DFT results

LiNa2PSe4 (space group I-4, no. 82) was studied in r2SCAN+D3(BJ) (remark: doubtful: it includes the strain energy of another functional's geometry), where its E_form equals -0.90 eV per atom. Pb substituting for Ga in Pd4Ga3Ge (space group R3) (1 in 12) was studied in r2SCAN+SOC, where its density of states within about 0.4 eV of the Fermi energy equals 0.254 states/eV per atom. Within DFT (PBEsol), a neutral O interstitial defect (O_i) in CoMo2Rh5 (space group Amm2, no. 38) (32-atom host supercell) is found to have a density of states within about 0.4 eV of the Fermi energy of 0.820 states/eV per atom, a spin polarisation in the vicinity of the Fermi level of 0.51 %, a net spin magnetic moment per cell of 1.25 μB and a largest local magnetic moment (spin contribution) of 0.443 μB. Within r2SCAN+rVV10, the (110) surface of MnAl (space group Pm-3m) (14.4 Å film) is found to have a total magnetic moment per atom of 1.68 Bohr magnetons per atom. The (001) surface of SbAlTe3 (space group P-1) (21.5 Å film) was studied in SCAN+rVV10, where its calculated electronic band gap equals 0.00 eV. An Ag dopant on an In site (Ag_In) (11-fold site) in CaIn5Pt (space group P4/mmm, no. 123) (on 1 of 20 sublattice sites) was studied in DFT (PBEsol), where its density of states within about 0.4 eV of the Fermi energy equals 0.334 states/eV per atom. A substitutional Sb atom (Sb_V) in V (space group Im-3m, no. 229) (on 1 of 32 sublattice sites) was studied in r2SCAN+SOC, where its density of states within about 0.4 eV of the Fermi energy equals 1.429 states/eV per atom. A thin (100)-oriented layer of Ba2HIO (roughly 12 angstroms thick, using the ordered phase's crystallographic axes, outermost barium atoms replaced by lead) was studied in hybrid DFT (HSE06), where its calculated minimum direct band gap equals 3.109 eV.